First-principles data

Q: What does r2SCAN+D4 give for P3N3Br8 (Cm)?
A: The heat of formation is -0.3 eV per atom.